Calculated properties

Formula  Symmetry  Case  Method  Remark  Result
dissociative ionization of gas-phase FeBr(CO)3 by electron impact to give Fe(CO)3⁺ + Br + 2e⁻  -  -  CCSD(T)//ωB97X-D3(BJ)  not checked against measurements; some of this molecule's thresholds have a large triples correction; a ground state's spin is unsure  thermochemical threshold energy at 0 K 10.27 eV
Pt adatom defect on a suspended 1T-ZrS2 monolayer  -  -  HSE  such values missed their lab check  transition level above valence band (0/-1) 2.12 eV; transition level below conduction band (0/-1) -0.07 eV; transition level relative to the vacuum level (0/-1) -4.99 eV; transition level above valence band (-1/-2) 2.51 eV; transition level below conduction band (-1/-2) -0.45 eV; transition level relative to the vacuum level (-1/-2) -4.60 eV
hydroxylated alpha-Al2O3 (0001) carrying 15.3 × 10¹⁴ bridging OH/cm²  -  band of the O-H stretch of OH bonded to two Al (3 modes per cell) at the reacting site after the step O-H* + HfI4 → O-HfI3* + HI, cell covering 1.4 square nanometres  r2SCAN+rVV10  the product may have lower forms  mean length of the stretching bonds 0.962 Å; Cartesian force constant between the bond's two atoms (along the bond) 49.0 eV/Å²
monoclinic hafnium(IV) oxide  P2_1/c  N_i–Ti_Hf pair, net magnetization 0 μB (q = +1), 1 μB (q = 0), metastable geometry for q = +1  HISS  a lower electronic state was found; one charge is never the lowest (negative U); the host also self-traps holes; such values missed their lab check  vertical emission energy if radiative (hole capture at charge 0) 0.72 eV; vertical photoionization energy (hole release from charge +1) 3.54 eV